Simulation summary

We ran LDA+SOC on ZnAl2GeO6 [P-6m2] (at 4.5 GPa) and found that its computed band gap is 0.00 eV.